- Hg4SSe2Te (space group Cm): PET-OMAD-S (machine-learned potential) bulk modulus 48 GPa
- TaW$_3$S$_8$ (space group Pmm2): GFN1-xTB (tight binding) bulk modulus 63 GPa
- CdHgSTe (space group P3m1): Stillinger-Weber (force field) bulk modulus 51 GPa
- Cd7ZnSe8 (space group P3m1): PET-OMat-S (machine-learned potential) bulk modulus 46 GPa
- Au$_2$Pb (space group Fd-3m): r2SCAN meta-GGA bulk modulus 96 GPa
- BaPbZr$_2$O$_6$ (space group Pmm2): MACE-MPA-0 (machine-learned potential) bulk modulus 137 GPa
- GeSi$_2$C$_2$Sn (space group P3m1): SevenNet-0 (machine-learned potential) bulk modulus 106 GPa
- FeS$_2$ (space group Pnnm), in the unit cell of FeSe$_2$: PET-MAD-S 1.6 (machine-learned potential) bulk modulus 53 GPa; vs measured: unstrained FeS2 (marcasite, Pnnm): bulk modulus 146.5 GPa (298 K, DAC XRD compression)
- Pd$_4$B$_3$ (space group C2/c): SevenNet-0 (machine-learned potential) bulk modulus 173 GPa
- Cu$_2$MnSn (space group Ama2): PET-OMat-S (machine-learned potential) (remark: not the ground state) bulk modulus 83 GPa
- Al$_4$P$_2$AsSb (space group R3m): MACE-MPA-0+D3(BJ) (machine-learned potential) bulk modulus 86 GPa
- half-Heusler TiCoAs (space group F-43m): PET-OMat-S (machine-learned potential) bulk modulus 156 GPa